Computed values

crystal	symmetry	theory	result
gamma-TiCu	P4/nmm	r²SCAN	mean interband ε2 from 800 to 2500 nm 22
Ho-Fe-Al compound HoFe₄Al₈	I4/mmm	r²SCAN	mean Bader charge (Ho) 1.44 e; mean Bader charge (Fe) -1.98 e; mean Bader charge (Al) 0.81 e
Ti2NbGe	P4/mmm	r²SCAN	mean Bader basin volume (Ti) 11.7 Å³; mean Bader basin volume (Nb) 20.7 Å³; mean Bader basin volume (Ge) 21.3 Å³
Pt-Cu-Ag compound PtCuAg₂	Pmm2	r²SCAN	colour CIELAB (L*) 82; colour CIELAB (a*) 0.00; colour CIELAB (b*) 5; colour CIELAB (C*) 5
NaSb₂F₇·H₂O	P2₁/c	r²SCAN	electron mass (at 30° from a) 1.3 m_e; electron mass (along b) 3.0 m_e; electron mass (at 14° from [101]) 4.1 m_e
Fe2VTe3	P21/m	r2SCAN+rVV10	sizes of spin moments (with spin-orbit coupling, V) 1.92 μB
Cr-Fe-Al compound CrFe₃Al₂	Cmmm	r²SCAN	volume 12.1 Å³/atom
TlNiMo2O8	P-3m1	r2SCAN+U	mean Bader basin volume (Tl) 20.6 Å³; mean Bader basin volume (Ni) 8.6 Å³; mean Bader basin volume (Mo) 11.1 Å³; mean Bader basin volume (O) 16.2 Å³
Pd-Pt compound PdPt₅	Cmmm	r²SCAN	nearest neighbours (Pt–Pt) 2.71 Å; nearest neighbours (Pd–Pd) 2.72 Å
K₂AgAuH₆ (potassium silver gold hydride)	I4/mmm	r²SCAN	electron density of states mass 4.0 m_e; effective density of conduction states at 300 K 2e+20 per cm³; distance to the next conduction band 1.18 eV; hole mass 0.31 m_e; hole density of states mass 0.87 m_e; effective density of valence states at 300 K 2e+19 per cm³
Bi(SO₄)(OH)	P2₁/c	r²SCAN	nearest neighbours (H–O) 0.97 Å; nearest neighbours (S–O) 1.47 Å; nearest neighbours (Bi–O) 2.22 Å
Sr-Co-Ga compound SrCoGa₅	P4/mmm	r²SCAN	field gradient Vzz (Sr) 0.98 ×10²¹ V/m²; field gradient's asymmetry (Sr) 0.00; quadrupole coupling size (Sr) 7.26 MHz; highest NQR line (Sr) 1.21 MHz; field gradient Vzz (Co) -1.89 ×10²¹ V/m²; field gradient's asymmetry (Co) 0.00
Co2OF3	C2/m	r2SCAN+U	electron density of states mass 4.3 m_e; effective density of conduction states at 300 K 2.3e+20 per cm³; distance to the next conduction band of its spin 0.21 eV; distance to the conduction bottom of the other spin 0.55 eV; hole mass 14 m_e; hole density of states mass 7.0 m_e
K₂AgCeCl₈ (potassium silver cerium chloride)	P-1	r2SCAN+rVV10	volume 29.9 Å³/atom
LaSeS	P4/nmm	r²SCAN	electrons per atom (filled shells, La 5d) 1.8; electrons per atom (filled shells, La 4f) 0.2; band centre from the Fermi level (filled shells, La 4f) -2.58 eV; electrons per atom (filled shells, Se 4p) 4.2; band centre from the Fermi level (filled shells, Se 4p) -3.52 eV; electrons per atom (filled shells, S 3p) 4.7
Sc-Ru-Ir compound Sc₄Ru₃Ir	I4/mmm	r²SCAN	mean Bader basin volume (Sc) 9.8 Å³; mean Bader basin volume (Ru) 22.1 Å³; mean Bader basin volume (Ir) 24.8 Å³
Ag₂P₂O₅F₂	C2/c	r2SCAN+rVV10	bulk over shear modulus 3.58; longitudinal sound speed 3.50 km/s; transverse sound speed 1.58 km/s; mean sound speed 1.78 km/s; Debye temperature 225 K; minimum lattice thermal conductivity 0.67 W/(m K)
Sr-Ca-Y-Au compound SrCa₂YAu₄	R-3m	r²SCAN	permittivity at 633 nm (ε1) -5.4; permittivity at 633 nm (ε2) 4.4
NaHg₂O₂I	P6₂22	r²SCAN	electrons per atom (filled shells, Hg 5d) 9.7; band centre from the valence band top (filled shells, Hg 5d) -5.87 eV; electrons per atom (filled shells, O 2p) 5.1; band centre from the valence band top (filled shells, O 2p) -2.41 eV; electrons per atom (filled shells, I 5p) 5.7; band centre from the valence band top (filled shells, I 5p) -1.21 eV
Pd-Pt-Cu compound Pd₅PtCu₂	Pbam	r²SCAN	states at the Fermi level per eV per atom of its element (Pd 4d) 1.14; states at the Fermi level per eV per atom of its element (Pt 5d) 1.28; states at the Fermi level per eV per atom of its element (Cu 3d) 0.16
Ce2SF4	R-3m	r2SCAN+U	electron density of states mass 23 m_e; effective density of conduction states at 300 K 2.7e+21 per cm³; distance to the next conduction band of its spin 0.01 eV; distance to the conduction bottom of the other spin 0.73 eV; hole density of states mass 33 m_e; effective density of valence states at 300 K 4.7e+21 per cm³
Rb₃GaP₂ (rubidium gallium phosphide)	Ibam	r2SCAN+rVV10	nearest neighbours (Ga–P) 2.46 Å; nearest neighbours (Rb–P) 3.28 Å; nearest neighbours (Rb–Rb) 3.31 Å
Co₂Sb₃ (cobalt antimonide)	R-3c	r²SCAN	field gradient Vzz (Co) 0.43 ×10²¹ V/m²; field gradient's asymmetry (Co) 0.00; quadrupole coupling size (Co) 4.32 MHz; highest NQR line (Co) 0.926 MHz; field gradient Vzz (Sb) 25.8 ×10²¹ V/m²; field gradient's asymmetry (Sb) 0.16
Rb₂TaI₂Br₄	Fmmm	r2SCAN+rVV10	nearest neighbours (Ta–Br) 2.52 Å; nearest neighbours (Ta–I) 2.82 Å; nearest neighbours (Rb–I) 3.75 Å